Computed values

crystal  symmetry  system  functional  result
Ru3Ir2Ni  P3m1  (11-20) surface, 4.0 Å film  GGA-PBEsol  computed energy band gap 0.00 eV
trigonal PdAuSnSb  P3m1, trigonal  -  SevenNet-l3i5 (machine-learned potential)  elastic constant C44 15.73 GPa; Voigt-Reuss-Hill Poisson ratio ν_VRH 0.415; polycrystalline longitudinal sound velocity 3.259 km s⁻¹; vt (polycrystal) 1.240 km s⁻¹; Debye temperature from elastic constants 148.5 K
SrTa₂O₆  -  (010) film, around 8 Å in thickness, indices relative to the ordered structure's axes, outermost Ta exchanged for Sb  sX-LDA  electron affinity 4.12 eV
monoclinic Co₂Pt₆Cu₅Ni₃  C2, monoclinic  -  r2SCAN meta-GGA  net magnetization 0.48 Bohr magnetons per atom